Simulation summary

N_O + H near the interface of amorphous Al2O3 on amorphous InGaZnO4 (0.6 Å into the amorphous InGaZnO4 from interface 2) was studied in TASK (remark: one site in one model; shallow levels aren't counted; the passivant doesn't stay bonded at the defect; includes a wider rearrangement of the stack; a more oxidized form may be more stable), where its equilibrium charge state for EF = E_VBM of a-InGaZnO4 equals 6 e and its q(EF = E_CBM), a-InGaZnO4 equals 0.00 e. N_O + H near the interface of amorphous SiO2 on amorphous InGaZnO4 (6.5 Å into the amorphous InGaZnO4 from interface 1) was studied in HSE06 (remark: one site in one model; shallow levels aren't counted; the passivant doesn't stay bonded at the defect; includes a wider rearrangement of the stack; a more oxidized form may be more stable), where its equilibrium charge state for EF = E_VBM of a-InGaZnO4 equals 6 e and its q(EF = E_CBM), a-InGaZnO4 equals 0.00 e.